Calculated properties

r2SCAN run on YNi3AlTl in Imma, orthorhombic finished: D_calc = 8.496 g/cm3, average nearest-neighbor distance = 2.558 angstrom, unit-cell parameter a = 8.275 angstrom, cell parameter along the b axis = 8.655 angstrom, c lattice constant = 5.418 angstrom, mean bond length at the Al site for 8-fold coordination = 2.585 angstrom
r2SCAN run on SrYPd2 in Pm, monoclinic finished: D_calc = 6.532 g/cm3, average nearest-neighbor distance = 2.924 angstrom, mean bond length at the Y site for 7-fold coordination = 3.061 angstrom, mean bond length at the Sr site for 7-fold coordination = 3.129 angstrom